Calculated properties

Compound	Space group	Case	Functional	Remark	E_surf [J/m2]	expt.
RhIrO4	Cmmm	(010) surface, 9.5 Å film	GGA-PBEsol	-	1.36	-
BeGePAs	R3m	(11-20) surface, 9.5 Å film	r²SCAN	doubtful: it includes the strain energy of another functional's geometry	0.87	-
fcc Co	-	(001) surface, 7.0 Å film	GGA-PBE	-	2.52	Co (Fm-3m): mean surface energy 2.282 J/m² (high temperature, near melting point)
BeCd4Se2Te3	Cm	(010) surface, 8.7 Å film	PBEsol+D3	doubtful: it includes the strain energy of another functional's geometry	0.51	-
wurtzite ZnS	P63mc	(11-20) surface, 3.8 Å film	GGA-PBEsol	-	0.42	-
TiGeSi	C2/c	(100) surface, 6.4 Å film	r²SCAN	-	1.69	-
FeNiB2	P21/m	(010) surface, 6.0 Å film	DFT-LDA	doubtful: it includes the strain energy of another functional's geometry	3.56	-
Hf	P6/mmm	(0001) surface, 13.1 Å film	revPBE	doubtful: it includes the strain energy of another functional's geometry	1.55	-
Ag2CuSn	Pmn21	(100) surface, 4.7 Å film	GGA-PBE	-	0.63	-
Pb5Se3Te2	C2/m	(100) surface, 6.4 Å film	DFT-LDA	doubtful: it includes the strain energy of another functional's geometry	0.57	-
Cu	-	(111) surface, 6.2 Å film	PET-MAD-S 1.6 (machine-learned potential)	-	1.60	Cu (Fm-3m): mean surface energy 1.73 J/m²
PtPdGe2	Pmn21	(100) surface, 5.5 Å film	GGA-PBEsol	-	1.37	-
hexagonal La2O3	P-3m1	(10-11) surface, 8.9 Å film	PBE+D3	doubtful: it includes the strain energy of another functional's geometry	1.42	-
TiNbRu2	P4/mmm	(110) surface, 6.6 Å film	GGA-PBE	-	2.27	-
Li3Cl2I	I4/mmm	(110) surface, 13.7 Å film	MACE-MPA-0 (machine-learned potential)	-	0.04	-
CdHgSeTe	R3m	(11-20) surface, 4.5 Å film	MACE-MPA-0 (machine-learned potential)	-	0.10	-
Nb2CN	R-3m	(10-10) surface, 3.6 Å film	GGA-PBEsol	-	2.65	-
NbReSi	P-62m	(10-10) surface, 17.9 Å film	GGA-PBEsol	doubtful: it includes the strain energy of another functional's geometry	2.84	-
orthorhombic BaCl2	Pnma	(001) surface, 18.7 Å film	rev-vdW-DF2	doubtful: it includes the strain energy of another functional's geometry	0.39	-
AgAl	R-3m	(10-11) surface, 10.2 Å film	EAM (force field)	-	1.05	-
NiCu2Al3	P-3m1	(10-10) surface, 3.6 Å film	optB86b-vdW	doubtful: it includes the strain energy of another functional's geometry	1.68	-
GeSnO4	Cmmm	(010) surface, 6.6 Å film	PBE+D3(BJ)	doubtful: it includes the strain energy of another functional's geometry	1.14	-
Ta	Im-3m	(111) surface, 10.4 Å film	DFT-LDA	doubtful: it includes the strain energy of another functional's geometry	3.05	Ta (bcc, Im-3m): mean surface energy 2.8 J/m²
CdSe	Fm-3m	(110) surface, 8.0 Å film	GGA-PBEsol	-	0.52	-
Hf4CN	Cmmm	(100) surface, 3.8 Å film	GGA-PBEsol	doubtful: it includes the strain energy of another functional's geometry	2.69	-
PtPdF8	C2	(100) surface, 10.1 Å film	DFT-LDA	doubtful: it includes the strain energy of another functional's geometry	0.69	-
Nb	-	(110) surface, 4.7 Å film	EAM (force field)	-	1.96	Nb (Im-3m): mean surface energy 2.1 J/m² (high temperature, near melting point)
Ta2TiC3	Immm	(001) surface, 18.8 Å film	DFT-LDA	doubtful: it includes the strain energy of another functional's geometry	4.16	-
Au	-	(111) surface, 14.2 Å film	GGA-PBE	doubtful: it includes the strain energy of another functional's geometry	0.68	Au (Fm-3m): mean surface energy 1.4 J/m² (solid-vapor)
InAl2As2Sb	Imm2	(010) surface, 8.5 Å film	r2SCAN+D3(BJ)	doubtful: it includes the strain energy of another functional's geometry	0.79	-
Cs2SnI6	Fm-3m	(111) surface, 13.3 Å film	GGA-PBE	doubtful: it includes the strain energy of another functional's geometry	0.04	-
BiPO4	Cmcm	(001) surface, 10.8 Å film	SevenNet-0 (machine-learned potential)	-	0.30	-